Simulation summary

* tetragonal Ta3Ga2 (space group No. 127), Pb substituting for Ga (Pb_Ga), substitution level 1/12: optB88-vdW DOS near E_F (about ±0.4 eV) 0.372 states/eV per atom
* rhombohedral CuCdHf2O6 (space group No. 146): r2SCAN+rVV10 calculated band-gap energy 0.00 eV